Relaxed structures from a DFT study of interstitial H near the interface of Si2N2O on Si(001)

They can include metastable forms and reference structures, such as a clean host or a free molecule. Learned potentials proposed many of the starting structures, and made any amorphous part.

A periodic cell (H9N50O25Si161, charge +1), relaxed in r2SCAN:
245
Lattice="11.5491 0 0 0 11.5491 0 -0.0578 0.2343 28.0609" pbc="T T T"
O 7.368 7.463 0.11
N 11.33 0.229 0.175
N 3.505 3.327 0.363
Si 9.495 3.909 0.716
Si 6.545 11.476 0.675
Si 1.385 0.328 0.897
Si 5.106 3.695 0.92
Si 5.904 7.621 0.87
Si 1.367 7.762 0.912
Si 9.704 0.095 0.988
Si 10.481 7.805 0.991
Si 2.079 4.02 1.141
Si 1.903 9.804 2.038
Si 5.82 1.806 2.102
Si 9.626 5.868 2.076
Si 5.97 9.638 2.098
Si 9.529 2.062 2.247
Si 5.591 5.703 2.187
Si 9.762 9.671 2.25
Si 1.674 2.084 2.411
Si 1.925 5.977 2.367
Si 7.649 5.812 3.442
Si 3.904 9.756 3.371
Si 3.812 1.916 3.478
Si 7.629 1.989 3.586
Si 11.475 5.774 3.595
Si 7.792 9.617 3.567
Si 0.098 9.746 3.613
Si 11.362 2.042 3.738
Si 3.831 5.927 3.687
Si 3.833 0.045 4.876
Si 3.837 3.879 4.861
Si 7.676 3.937 4.89
Si 7.687 7.703 4.906
Si 11.537 7.764 4.911
Si 3.87 7.898 4.906
Si 7.703 11.582 4.903
Si 11.515 0.075 5.006
Si 11.479 3.947 5.044
Si 5.761 0.066 6.245
Si 5.746 3.939 6.238
Si 1.931 0.073 6.285
Si 1.933 3.896 6.262
Si 9.544 3.937 6.33
Si 1.929 7.787 6.262
Si 5.772 7.808 6.288
Si 9.608 7.751 6.29
Si 9.582 11.597 6.327
Si 1.928 1.999 7.641
Si 5.765 2.014 7.598
Si 1.945 5.829 7.6
Si 5.737 5.847 7.619
Si 1.904 9.701 7.644
Si 5.766 9.73 7.65
Si 9.583 1.997 7.657
Si 9.589 5.843 7.68
Si 9.579 9.678 7.675
Si -0.015 2.005 8.982
Si 3.852 2.027 8.983
Si 7.659 2.011 9.003
Si 0.016 5.808 8.968
Si 3.83 5.827 8.998
Si 7.648 5.843 9.009
Si -0.015 9.692 9.005
Si 3.836 9.72 9.006
Si 7.659 9.727 9.041
Si -0.013 0.097 10.345
Si 0.009 7.727 10.31
Si 3.836 7.762 10.317
Si 7.638 7.77 10.341
Si 3.849 0.131 10.354
Si 7.657 0.124 10.395
Si 0 3.905 10.38
Si 3.834 3.915 10.398
Si 7.654 3.914 10.393
Si 9.609 7.734 11.611
Si 9.619 0.104 11.703
Si 1.918 0.165 11.7
Si 9.609 3.927 11.732
Si 5.724 7.726 11.701
Si 1.928 7.77 11.674
Si 5.732 0.126 11.771
Si 1.906 3.933 11.787
Si 5.74 3.883 11.789
Si 1.934 9.749 12.941
Si 9.598 9.655 12.926
Si 9.568 5.881 13.049
Si 5.699 9.673 12.984
Si 9.607 2 13.127
Si 5.752 5.816 13.108
Si 1.938 5.896 13.107
Si 1.957 2.015 13.215
Si 5.73 2.008 13.254
Si 7.664 9.533 14.213
Si -0.003 9.805 14.214
Si 3.784 9.693 14.344
Si 11.497 6.07 14.357
Si 7.735 1.939 14.546
Si -0.018 2.356 14.47
Si 3.861 5.801 14.507
Si 7.677 5.773 14.467
Si 3.807 1.993 14.723
Si 7.658 11.358 15.6
H 11.418 1.226 15.696
Si 7.597 7.736 15.738
Si 3.787 7.796 15.722
Si -0.014 8.033 15.703
Si 7.822 3.892 15.909
Si 0.009 4.314 15.859
Si 3.813 11.439 15.908
Si 3.822 4.01 16.093
Si 11.422 11.167 16.079
Si 9.544 8.184 16.936
Si 5.849 10.683 16.914
Si 1.885 7.855 17.106
Si 5.653 8.166 17.074
Si 5.905 3.664 17.241
Si 9.303 11.054 17.223
Si 9.733 4.407 17.331
Si 1.83 4.649 17.344
Si 1.893 11.062 17.303
O 9.308 0.965 18.009
N 1.705 6.301 18.048
N 1.969 9.418 18.015
N 9.065 9.537 18.087
H 10.122 3.3 18.231
N 6.098 2.184 18.265
O 5.325 7.255 18.438
O 1.493 3.486 18.47
Si 9.78 6.551 18.5
N 1.941 0.647 18.61
N 6.32 4.685 18.634
Si 6.16 0.488 18.744
N 8.265 7.106 19.124
Si 1.738 2.199 19.424
Si 5.511 5.968 19.44
Si 8.866 1.44 19.494
Si 6.66 3.252 19.511
Si 8.285 8.799 19.52
N 4.864 11.201 19.619
Si 3.326 0.335 19.736
Si 1.127 6.543 19.71
N 11.03 7.023 19.666
Si 1.669 9.436 19.715
N 7.511 0.463 19.878
H 7.928 6.614 19.947
O 6.81 9.361 19.946
N 3.386 2.047 19.957
N 8.264 3.005 19.96
N 4.118 5.124 20.007
O 0.079 9.63 20.009
O 10.145 1.152 20.442
N 2.111 7.895 20.368
N 2.518 10.623 20.622
Si 4.134 3.4 20.675
Si 10.851 8.39 20.738
O 5.727 3.103 20.847
N 1.355 5.289 20.79
O 6.275 6.467 20.844
Si 5.514 9.996 20.771
N 0.824 2.472 20.937
N 9.229 8.76 20.966
Si 3.012 5.456 21.261
N 4.729 8.576 21.45
Si 7.505 0.323 21.6
Si 10.861 2.051 21.596
Si 8.451 3.256 21.684
O 10.063 3.483 21.779
Si 1.355 3.88 21.799
Si 3.082 8.114 21.838
N 3.073 3.859 21.888
N 6.037 11.127 21.997
H 7.71 4.434 22.114
Si 5.913 7.44 22.128
O -0.009 8.207 22.199
Si 2.428 10.769 22.299
N 8.728 10.966 22.341
N 8.053 1.761 22.486
N 3.056 6.564 22.536
Si 8.689 9.283 22.506
O 3.622 11.732 22.707
N 7.167 8.475 22.762
O 1.078 11.41 22.858
N 2.606 9.253 23.009
Si 5.138 0.32 23.226
N 10.762 1.413 23.218
Si 9.148 0.706 23.416
N 5.176 2.031 23.389
H 6.057 2.525 23.449
N 0.811 4.243 23.439
N 5.385 6.375 23.477
H 6.778 8.821 23.641
Si 11.107 8.07 23.761
Si 0.819 1.076 23.903
O 7.951 6.053 23.864
N 10.541 6.491 23.931
N 9.738 9.116 23.932
N 2.205 2.114 23.966
Si 3.781 5.961 24.011
Si 3.879 2.598 24.312
Si 11.322 5.092 24.421
N 3.498 4.304 24.454
Si 6.534 5.954 24.62
Si 1.892 3.668 24.683
Si 2.201 9.358 24.666
Si 9.216 5.938 24.821
N 5.4 11.344 24.82
N 0.885 8.213 24.86
N 8.523 11.559 24.908
N 9.876 4.346 25.012
H 1.793 10.697 24.966
H 5.216 10.396 25.124
O 6.553 4.45 25.221
Si 9.207 10.028 25.295
N 3.217 6.78 25.421
O 0.569 0.708 25.463
O 6.442 7.095 25.786
O 3.462 9.293 25.758
N 0.682 5.52 25.868
Si 1.519 6.974 25.883
N 4.129 2.065 25.978
Si 5.415 0.958 26.079
N 6.86 1.942 26.148
O 8.075 9.185 26.118
O 8.929 6.682 26.238
N 9.793 1.734 26.324
N 1.631 3.226 26.346
O 10.414 10.486 26.295
Si 8.257 0.974 26.372
Si 9.761 3.429 26.444
Si 10.978 0.475 26.552
Si 6.874 3.611 26.6
Si 7.708 7.694 26.611
Si 3.558 7.937 26.664
Si 2.944 2.423 27.153
Si 0.798 4.413 27.26
N 8.368 3.878 27.362
N 1.994 7.66 27.401
O 5.448 11.639 27.465
O 5.781 4.232 27.576
H 10.024 8.183 27.639
N 10.786 3.982 27.694
O 4.725 8.016 27.741
O 2.414 1.002 27.797
N 8.145 0.28 28.008

A periodic cell (H9N50O25Si161, net moment 1 μB), relaxed in r2SCAN:
245
Lattice="11.5491 0 0 0 11.5491 0 -0.0578 0.2343 28.0609" pbc="T T T"
O 7.334 7.473 0.108
N 11.362 0.213 0.175
N 3.541 3.25 0.336
Si 9.524 3.927 0.748
Si 6.563 11.469 0.704
Si 1.424 0.264 0.903
Si 5.121 3.665 0.945
Si 5.864 7.606 0.872
Si 1.366 7.683 0.894
Si 9.737 0.084 1.015
Si 10.489 7.784 0.997
Si 2.128 3.956 1.152
Si 1.917 9.737 2.026
Si 5.848 1.788 2.123
Si 9.637 5.866 2.103
Si 5.962 9.621 2.099
Si 5.592 5.685 2.198
Si 9.569 2.059 2.255
Si 9.775 9.651 2.262
Si 1.712 2.025 2.416
Si 1.938 5.925 2.368
Si 3.91 9.733 3.379
Si 3.841 1.902 3.5
Si 7.651 5.802 3.452
Si 7.663 1.977 3.596
Si 11.492 5.753 3.609
Si 7.796 9.6 3.567
Si 0.117 9.713 3.619
Si 11.398 2.016 3.746
Si 3.838 5.908 3.703
Si 3.851 3.865 4.886
Si 7.688 3.927 4.904
Si 0.006 7.742 4.934
Si 7.695 7.691 4.924
Si 3.883 7.88 4.923
Si 3.848 11.57 4.892
Si 7.718 11.564 4.913
Si -0.011 0.048 5.016
Si 11.499 3.924 5.056
Si 1.948 0.058 6.306
Si 1.947 3.886 6.284
Si 5.762 3.924 6.263
Si 9.56 3.921 6.342
Si 9.621 7.737 6.306
Si 1.946 7.774 6.285
Si 5.782 7.787 6.309
Si 5.778 11.594 6.264
Si 9.599 11.578 6.337
Si 5.776 1.995 7.618
Si 1.958 5.819 7.622
Si 5.753 5.831 7.648
Si 1.942 1.987 7.658
Si 9.598 1.981 7.668
Si 9.605 5.828 7.694
Si 1.923 9.687 7.665
Si 5.775 9.706 7.67
Si 9.595 9.663 7.69
Si -0.001 1.998 8.996
Si 3.864 2.017 9.006
Si 7.674 1.997 9.021
Si 0.029 5.799 8.989
Si 3.839 5.811 9.028
Si 7.668 5.825 9.036
Si 0.002 9.683 9.027
Si 3.849 9.707 9.039
Si 7.671 9.704 9.057
Si 0.025 7.717 10.335
Si 0.005 0.095 10.361
Si 3.849 0.123 10.382
Si 7.66 0.103 10.406
Si 0.015 3.898 10.401
Si 3.831 3.899 10.433
Si 7.676 3.897 10.423
Si 3.843 7.746 10.353
Si 7.671 7.755 10.375
Si 1.925 0.174 11.736
Si 5.744 7.724 11.722
Si 9.642 7.714 11.658
Si 1.931 7.757 11.715
Si 9.623 11.632 11.697
Si 5.737 0.147 11.79
Si 1.906 3.9 11.828
Si 5.748 3.888 11.806
Si 9.634 3.889 11.759
Si 9.669 9.656 12.947
Si 5.71 9.687 12.985
Si 1.905 9.752 12.963
Si 9.639 1.952 13.127
Si 5.777 5.817 13.138
Si 9.611 5.841 13.084
Si 1.94 5.867 13.138
Si 1.886 2.006 13.281
Si 5.713 2.037 13.289
Si 7.703 9.56 14.171
Si 3.779 9.742 14.329
Si 0.022 9.808 14.329
Si -0.025 5.953 14.437
Si 7.756 1.955 14.522
Si 7.714 5.756 14.498
Si 3.876 5.858 14.528
Si 11.46 1.971 14.64
Si 3.771 2.053 14.767
Si 7.712 11.385 15.559
Si 7.653 7.772 15.685
Si 3.795 7.865 15.722
Si 0.01 7.97 15.712
Si 11.511 4.057 15.798
Si 3.814 11.488 15.9
Si 7.91 3.866 15.95
Si 11.455 11.494 15.99
Si 3.912 4.128 16.153
H 1.301 4.014 16.446
Si 5.885 10.758 16.831
Si 9.57 8.217 16.924
Si 5.724 8.288 16.96
Si 1.891 7.903 17.123
Si 5.96 3.677 17.214
Si 9.364 11.124 17.187
Si 1.882 11.164 17.288
Si 9.818 4.383 17.387
O 9.215 1.023 18.012
N 1.923 9.503 18.026
N 1.729 6.384 18.104
N 9.093 9.584 18.074
Si 2.817 4.978 18.196
N 5.967 2.22 18.335
H 10.131 3.342 18.399
O 5.482 7.423 18.36
Si 9.762 6.573 18.481
N 6.263 4.731 18.626
Si 6.121 0.497 18.702
N 2.085 0.713 18.662
O 2.118 3.552 18.736
N 8.259 7.128 19.143
Si 5.491 6.101 19.3
Si 8.777 1.5 19.486
N 3.875 5.545 19.547
Si 8.302 8.834 19.489
N 4.853 11.07 19.511
Si 1.947 2.196 19.611
Si 6.507 3.322 19.551
Si 1.073 6.617 19.714
N 10.989 7.078 19.674
Si 1.614 9.457 19.713
Si 3.33 11.713 19.783
N 7.443 0.489 19.882
N 8.125 3.039 19.99
H 7.946 6.65 19.983
O 6.832 9.357 19.983
O 0.041 9.704 20.052
O 10.057 1.221 20.45
N 2.025 7.941 20.387
N 3.385 1.69 20.492
N 1.369 5.322 20.728
Si 10.825 8.437 20.745
Si 5.489 9.96 20.709
N 2.519 10.534 20.699
O 6.122 6.427 20.811
N 0.792 2.54 20.936
O 5.63 3.269 20.929
N 9.213 8.822 20.964
Si 3.078 5.444 21.05
N 4.692 8.59 21.437
Si 4.214 2.728 21.486
Si 7.428 0.349 21.586
Si 10.816 2.115 21.574
Si 8.367 3.286 21.691
O 9.982 3.522 21.779
N 3.096 3.915 21.767
Si 1.346 3.961 21.757
Si 3.041 8.105 21.798
N 5.921 11.167 21.931
Si 5.855 7.43 22.096
H 7.649 4.458 22.169
O 11.489 8.205 22.214
N 3.137 6.513 22.389
Si 2.334 10.692 22.364
N 8.608 10.986 22.38
N 7.942 1.788 22.509
Si 8.637 9.294 22.495
N 7.135 8.443 22.743
O 1.002 11.438 22.825
N 2.504 9.157 23.031
O 3.504 11.564 23.025
N 4.869 2.086 23.087
Si 5.056 0.251 23.203
N 10.684 1.449 23.199
H 5.788 2.526 23.229
Si 9.071 0.741 23.417
N 0.779 4.297 23.359
N 5.385 6.361 23.462
H 6.833 8.609 23.704
Si 11.052 8.073 23.768
Si 0.736 1.107 23.874
N 2.081 2.198 23.927
Si 3.77 5.956 23.921
O 7.927 6.063 23.881
N 10.484 6.5 23.947
N 9.695 9.139 23.927
Si 3.697 2.591 24.337
Si 11.255 5.076 24.334
N 3.452 4.311 24.434
Si 6.51 5.967 24.63
Si 1.795 3.814 24.739
Si 2.127 9.301 24.693
H 6.536 11.032 24.731
N 5.627 11.491 24.741
Si 9.179 5.94 24.849
N 0.808 8.154 24.895
H 1.631 10.624 24.912
N 8.502 11.588 24.943
N 9.846 4.347 25.008
O 6.536 4.469 25.245
N 3.207 6.816 25.314
Si 9.201 10.048 25.305
O 0.549 0.711 25.433
N 0.819 5.34 25.712
Si 1.525 6.896 25.826
O 6.425 7.131 25.769
O 3.343 9.316 25.82
N 4.117 1.976 25.897
Si 5.479 0.983 26.092
O 8.06 9.205 26.118
N 6.89 1.989 26.191
N 9.819 1.756 26.348
O 8.9 6.692 26.257
O 10.416 10.499 26.286
Si 8.285 1.01 26.429
N 1.651 3.142 26.362
Si 9.769 3.452 26.458
Si 10.996 0.481 26.563
Si 6.896 3.655 26.634
Si 7.682 7.716 26.62
Si 3.527 7.916 26.641
Si 2.958 2.346 27.153
Si 0.843 4.344 27.28
N 8.391 3.914 27.381
N 1.982 7.515 27.373
O 5.493 11.653 27.454
O 5.785 4.251 27.596
H 10.014 8.171 27.649
N 10.802 4.041 27.678
O 4.694 7.976 27.72
O 2.454 0.917 27.782
N 8.169 0.286 28.029

A periodic cell (H9N50O25Si161, net moment 1 μB), relaxed in r2SCAN:
245
Lattice="11.5491 0 0 0 11.5491 0 -0.0578 0.2343 28.0609" pbc="T T T"
O 7.365 7.466 0.108
N 11.327 0.228 0.174
N 3.503 3.324 0.365
Si 9.495 3.906 0.721
Si 6.54 11.474 0.675
Si 1.384 0.323 0.896
Si 5.104 3.689 0.925
Si 5.9 7.619 0.872
Si 1.364 7.756 0.914
Si 9.701 0.089 0.989
Si 10.478 7.796 0.996
Si 2.075 4.012 1.145
Si 1.897 9.796 2.04
Si 5.816 1.797 2.105
Si 9.622 5.858 2.082
Si 5.965 9.632 2.099
Si 5.587 5.696 2.188
Si 9.525 2.053 2.25
Si 9.756 9.662 2.253
Si 1.67 2.074 2.413
Si 1.919 5.967 2.368
Si 7.644 5.795 3.448
Si 3.897 9.74 3.375
Si 3.806 1.901 3.481
Si 7.624 1.972 3.591
Si 11.472 5.758 3.599
Si 7.786 9.601 3.571
Si 0.092 9.731 3.617
Si 11.358 2.025 3.743
Si 3.824 5.909 3.688
Si 3.829 3.861 4.866
Si 7.668 3.918 4.898
Si 7.679 7.684 4.911
Si 11.53 7.746 4.916
Si 3.861 7.875 4.908
Si 3.823 11.577 4.878
Si 7.694 11.563 4.911
Si 11.508 0.057 5.013
Si 11.473 3.929 5.05
Si 5.737 3.914 6.247
Si 5.747 11.589 6.25
Si 1.925 3.873 6.27
Si 9.538 3.914 6.338
Si 9.6 7.726 6.295
Si 1.922 7.762 6.268
Si 5.76 7.775 6.29
Si 1.923 11.599 6.293
Si 9.574 11.573 6.334
Si 5.752 1.985 7.606
Si 1.935 5.805 7.611
Si 5.726 5.817 7.633
Si 5.742 9.695 7.645
Si 1.918 1.974 7.651
Si 9.575 1.972 7.666
Si 9.582 5.818 7.69
Si 1.894 9.674 7.651
Si 9.569 9.65 7.68
Si 3.841 1.996 8.996
Si 7.647 1.979 9.009
Si 11.525 1.975 8.994
Si 0.008 5.776 8.981
Si 3.817 5.79 9.016
Si 7.64 5.807 9.021
Si 3.821 9.684 9.019
Si 7.634 9.691 9.025
Si 11.526 9.663 9.014
Si 0.001 7.696 10.32
Si 3.815 7.724 10.339
Si 7.622 7.745 10.338
Si 3.829 0.094 10.362
Si -0.01 3.872 10.395
Si 3.812 3.877 10.421
Si 7.652 3.875 10.407
Si 7.637 11.624 10.38
Si 11.525 11.612 10.355
Si 9.59 7.712 11.604
Si 1.906 0.134 11.717
Si 1.908 7.723 11.707
Si 5.715 7.698 11.712
Si 9.587 11.601 11.686
Si 5.721 0.102 11.766
Si 1.887 3.866 11.818
Si 5.729 3.857 11.795
Si 9.602 3.862 11.752
Si 9.621 9.621 12.939
Si 9.543 5.848 13.018
Si 1.902 9.714 12.956
Si 5.696 9.654 12.985
Si 9.626 1.919 13.123
Si 1.912 5.831 13.135
Si 5.747 5.789 13.126
Si 1.89 1.962 13.265
Si 5.716 1.986 13.256
Si 7.669 9.519 14.205
Si 11.445 5.972 14.346
Si 3.773 9.689 14.337
Si -0.003 9.768 14.284
Si 7.736 1.911 14.518
Si 3.85 5.788 14.526
Si 7.685 5.752 14.474
Si 11.466 1.934 14.622
Si 3.794 1.97 14.722
Si 11.192 4.05 15.607
Si 7.663 11.346 15.591
Si 7.608 7.726 15.733
Si 3.789 7.802 15.724
Si -0.007 7.942 15.689
Si 7.879 3.861 15.903
Si 3.804 11.43 15.915
Si 11.43 11.445 15.939
Si 3.912 3.982 16.094
H 1.132 4.606 16.279
Si 9.562 8.197 16.916
Si 5.855 10.681 16.903
Si 1.885 7.895 17.105
Si 5.666 8.171 17.06
Si 5.965 3.652 17.217
Si 9.365 11.098 17.169
Si 1.832 11.122 17.257
Si 9.738 4.392 17.38
Si 2.098 4.756 17.492
O 9.302 0.989 18.005
N 1.914 9.469 17.998
N 1.777 6.37 18.115
N 9.106 9.568 18.059
N 6.117 2.185 18.268
H 10.136 3.308 18.302
O 5.334 7.261 18.431
O 1.527 3.553 18.466
Si 9.79 6.576 18.491
N 1.939 0.689 18.596
N 6.331 4.687 18.626
Si 6.176 0.49 18.73
N 8.276 7.137 19.121
Si 1.744 2.237 19.404
Si 5.526 5.974 19.421
Si 8.87 1.451 19.488
Si 6.661 3.259 19.51
Si 8.304 8.839 19.488
N 4.867 11.226 19.614
Si 3.326 0.365 19.71
Si 1.136 6.603 19.737
N 11.042 7.072 19.659
Si 1.659 9.488 19.703
N 7.519 0.47 19.881
N 3.388 2.076 19.949
O 6.819 9.381 19.936
N 8.261 3.011 19.97
N 4.117 5.14 19.989
H 7.944 6.663 19.956
O 0.078 9.688 20.038
O 10.148 1.172 20.445
N 2.108 7.956 20.385
N 2.521 10.665 20.614
Si 4.137 3.42 20.667
Si 10.853 8.432 20.733
O 5.727 3.124 20.85
N 1.361 5.331 20.799
O 6.272 6.474 20.839
Si 5.522 10.019 20.756
N 0.823 2.513 20.923
N 9.231 8.796 20.954
Si 3.023 5.483 21.256
N 4.739 8.599 21.444
Si 7.511 0.339 21.598
Si 10.866 2.077 21.589
Si 8.45 3.269 21.685
O 10.061 3.504 21.786
Si 1.359 3.913 21.793
Si 3.091 8.15 21.836
N 3.079 3.886 21.883
N 6.043 11.141 21.995
H 7.708 4.444 22.12
Si 5.917 7.456 22.115
O -0.015 8.223 22.198
Si 2.435 10.799 22.291
N 8.732 10.983 22.346
N 8.053 1.777 22.493
N 3.069 6.594 22.53
Si 8.691 9.3 22.495
O 3.626 0.21 22.711
N 7.176 8.48 22.757
O 1.084 11.43 22.86
N 2.615 9.285 23.011
Si 5.146 0.336 23.221
N 10.766 1.435 23.215
Si 9.152 0.724 23.416
N 5.183 2.047 23.393
H 6.062 2.545 23.446
N 0.818 4.266 23.438
N 5.392 6.389 23.472
H 6.798 8.804 23.649
Si 11.106 8.083 23.757
Si 0.82 1.096 23.901
O 7.955 6.06 23.865
N 10.542 6.503 23.936
N 9.736 9.127 23.929
N 2.208 2.134 23.964
Si 3.787 5.98 24.005
Si 3.882 2.612 24.31
Si 11.325 5.104 24.423
N 3.503 4.321 24.453
Si 6.537 5.966 24.617
Si 1.897 3.687 24.68
Si 2.2 9.376 24.664
Si 9.219 5.947 24.822
N 5.405 11.356 24.815
N 0.888 8.224 24.854
N 8.526 11.571 24.909
N 9.88 4.355 25.014
H 1.78 10.709 24.977
H 5.227 10.406 25.115
O 6.554 4.464 25.227
Si 9.209 10.039 25.291
N 3.218 6.795 25.416
O 0.567 0.728 25.461
O 6.445 7.109 25.781
O 3.458 9.308 25.76
N 0.683 5.531 25.871
Si 1.52 6.986 25.88
N 4.128 2.072 25.976
Si 5.416 0.967 26.076
N 6.86 1.95 26.15
O 8.08 9.194 26.12
O 8.928 6.689 26.24
N 9.792 1.742 26.328
N 1.634 3.238 26.342
O 10.419 10.494 26.287
Si 8.257 0.981 26.375
Si 9.762 3.438 26.445
Si 10.978 0.483 26.551
Si 6.874 3.618 26.602
Si 7.709 7.704 26.611
Si 3.555 7.948 26.663
Si 2.941 2.426 27.151
Si 0.799 4.42 27.263
N 8.369 3.886 27.363
N 1.993 7.667 27.4
O 5.447 11.643 27.46
O 5.778 4.231 27.579
H 10.021 8.177 27.644
N 10.787 3.988 27.695
O 4.725 8.018 27.738
O 2.407 1.004 27.79
N 8.142 0.28 28.006

A periodic cell (H9N50O25Si161, charge +1), relaxed in r2SCAN:
245
Lattice="11.5491 0 0 0 11.5491 0 -0.0578 0.2343 28.0609" pbc="T T T"
O 7.335 7.473 0.11
N 11.363 0.213 0.178
N 3.543 3.256 0.347
Si 9.525 3.927 0.743
Si 6.561 11.469 0.697
Si 1.425 0.268 0.901
Si 5.125 3.671 0.943
Si 5.864 7.608 0.866
Si 1.369 7.686 0.892
Si 9.738 0.085 1.011
Si 10.487 7.786 0.995
Si 2.123 3.959 1.149
Si 1.919 9.739 2.026
Si 5.851 1.791 2.122
Si 9.633 5.867 2.106
Si 5.965 9.62 2.1
Si 5.587 5.691 2.201
Si 9.568 2.058 2.256
Si 9.779 9.653 2.262
Si 1.71 2.028 2.418
Si 1.939 5.925 2.369
Si 3.91 9.735 3.382
Si 3.841 1.898 3.5
Si 7.65 5.801 3.459
Si 7.663 1.977 3.6
Si 11.492 5.75 3.611
Si 7.798 9.599 3.569
Si 0.119 9.715 3.618
Si 3.835 5.909 3.705
Si 11.397 2.02 3.75
Si 3.853 3.864 4.882
Si 7.689 3.925 4.907
Si 0.007 7.743 4.929
Si 7.696 7.692 4.923
Si 3.88 7.88 4.923
Si 3.848 11.572 4.893
Si 7.72 11.563 4.913
Si -0.011 0.049 5.015
Si 11.498 3.925 5.06
Si 1.947 0.057 6.305
Si 1.95 3.883 6.281
Si 5.762 3.924 6.262
Si 9.56 3.922 6.344
Si 9.621 7.736 6.306
Si 1.945 7.774 6.284
Si 5.781 7.787 6.307
Si 5.778 11.593 6.263
Si 9.601 11.577 6.338
Si 5.777 1.995 7.618
Si 1.961 5.816 7.621
Si 5.752 5.831 7.65
Si 1.943 1.986 7.658
Si 9.597 1.981 7.669
Si 9.605 5.828 7.698
Si 1.92 9.686 7.669
Si 5.776 9.706 7.672
Si 9.595 9.664 7.696
Si 0 1.998 8.995
Si 3.863 2.016 9.005
Si 7.674 1.997 9.021
Si 0.032 5.796 8.986
Si 3.84 5.811 9.029
Si 7.668 5.827 9.038
Si 0.002 9.682 9.031
Si 3.849 9.706 9.038
Si 7.669 9.707 9.061
Si 0.028 7.712 10.333
Si 0.004 0.096 10.36
Si 3.849 0.123 10.381
Si 7.659 0.107 10.409
Si 0.016 3.896 10.399
Si 3.832 3.898 10.432
Si 7.676 3.897 10.422
Si 3.843 7.745 10.354
Si 7.671 7.756 10.376
Si 1.925 0.172 11.736
Si 5.745 7.725 11.724
Si 9.644 7.713 11.656
Si 1.932 7.755 11.717
Si 9.624 11.632 11.698
Si 5.733 0.147 11.795
Si 1.906 3.898 11.829
Si 5.748 3.888 11.808
Si 9.634 3.89 11.759
Si 9.671 9.655 12.946
Si 5.71 9.687 12.987
Si 1.905 9.75 12.963
Si 9.64 1.952 13.126
Si 5.778 5.817 13.138
Si 9.61 5.841 13.082
Si 1.939 5.867 13.141
Si 1.887 2.005 13.284
Si 5.713 2.04 13.296
Si 7.705 9.559 14.168
Si 3.778 9.743 14.328
Si 0.021 9.808 14.329
Si -0.028 5.954 14.436
Si 7.759 1.954 14.521
Si 7.715 5.756 14.495
Si 3.877 5.858 14.526
Si 11.46 1.97 14.639
Si 3.769 2.053 14.771
Si 7.714 11.382 15.558
Si 7.653 7.772 15.684
Si 3.793 7.866 15.721
Si 0.011 7.971 15.712
Si 11.51 4.058 15.797
Si 7.912 3.867 15.949
Si 3.812 11.486 15.902
Si 11.454 11.494 15.99
Si 3.915 4.127 16.154
H 1.306 4.018 16.435
Si 5.886 10.758 16.831
Si 9.57 8.217 16.925
Si 5.723 8.286 16.959
Si 1.891 7.902 17.125
Si 5.964 3.677 17.217
Si 9.363 11.125 17.19
Si 1.881 11.162 17.291
Si 9.821 4.38 17.391
O 9.214 1.023 18.01
N 1.921 9.501 18.023
N 1.728 6.381 18.1
N 9.094 9.583 18.071
Si 2.813 4.973 18.201
N 5.969 2.221 18.331
H 10.134 3.335 18.397
O 5.479 7.42 18.356
Si 9.762 6.572 18.483
N 6.265 4.732 18.623
Si 6.122 0.497 18.703
N 2.085 0.712 18.66
O 2.113 3.547 18.731
N 8.258 7.127 19.14
Si 5.49 6.1 19.3
Si 8.778 1.5 19.486
N 3.874 5.541 19.544
Si 8.302 8.833 19.49
N 4.853 11.069 19.507
Si 1.944 2.193 19.612
Si 6.509 3.322 19.551
Si 1.073 6.617 19.715
N 10.989 7.077 19.671
Si 1.613 9.456 19.714
Si 3.331 11.712 19.782
N 7.443 0.489 19.881
N 8.127 3.04 19.989
H 7.944 6.649 19.979
O 6.83 9.357 19.976
O 0.04 9.703 20.049
O 10.058 1.22 20.449
N 2.025 7.94 20.385
N 3.386 1.69 20.489
N 1.37 5.32 20.725
Si 10.824 8.437 20.745
Si 5.489 9.959 20.707
N 2.519 10.534 20.697
O 6.121 6.426 20.809
N 0.792 2.538 20.937
O 5.629 3.268 20.926
Si 3.078 5.443 21.05
N 9.212 8.822 20.963
N 4.692 8.589 21.434
Si 4.214 2.727 21.485
Si 7.428 0.349 21.586
Si 10.815 2.114 21.575
Si 8.368 3.287 21.691
O 9.983 3.521 21.779
N 3.095 3.914 21.767
Si 1.345 3.959 21.756
Si 3.041 8.105 21.797
N 5.92 11.167 21.929
Si 5.854 7.43 22.095
H 7.65 4.46 22.168
O 11.487 8.204 22.213
N 3.137 6.512 22.388
Si 2.333 10.692 22.363
N 8.607 10.985 22.381
N 7.941 1.788 22.508
Si 8.636 9.294 22.495
N 7.134 8.443 22.741
O 1.002 11.438 22.825
N 2.504 9.157 23.03
O 3.503 11.565 23.023
N 4.87 2.086 23.086
Si 5.055 0.251 23.201
N 10.684 1.449 23.201
H 5.79 2.526 23.226
Si 9.07 0.741 23.416
N 0.78 4.297 23.359
N 5.385 6.362 23.462
H 6.828 8.613 23.701
Si 11.052 8.073 23.767
Si 0.736 1.107 23.874
N 2.082 2.198 23.93
Si 3.769 5.957 23.92
O 7.927 6.065 23.883
N 10.484 6.499 23.949
N 9.694 9.138 23.927
Si 3.698 2.593 24.336
Si 11.253 5.075 24.332
N 3.453 4.311 24.434
Si 6.509 5.968 24.63
Si 1.796 3.813 24.736
Si 2.127 9.303 24.691
H 6.533 11.029 24.733
N 5.627 11.493 24.739
Si 9.178 5.941 24.85
N 0.807 8.156 24.895
H 1.632 10.626 24.912
N 8.502 11.589 24.946
N 9.845 4.346 25.01
O 6.538 4.469 25.247
N 3.205 6.815 25.315
Si 9.201 10.047 25.305
O 0.55 0.713 25.435
N 0.816 5.342 25.714
Si 1.523 6.898 25.823
O 6.422 7.13 25.773
O 3.341 9.316 25.821
N 4.12 1.981 25.9
Si 5.479 0.984 26.09
O 8.061 9.205 26.122
N 6.89 1.989 26.198
O 8.9 6.691 26.262
O 10.414 10.499 26.291
Si 8.285 1.009 26.429
N 9.819 1.755 26.357
N 1.656 3.146 26.366
Si 9.77 3.452 26.459
Si 10.996 0.479 26.562
Si 6.896 3.656 26.634
Si 7.681 7.716 26.619
Si 3.525 7.917 26.638
Si 2.962 2.351 27.154
Si 0.843 4.348 27.274
N 8.392 3.913 27.386
N 1.979 7.516 27.374
O 5.489 11.651 27.453
O 5.79 4.26 27.6
H 10.019 8.166 27.646
N 10.804 4.041 27.682
O 4.688 7.976 27.725
O 2.461 0.924 27.789
N 8.167 0.285 28.034
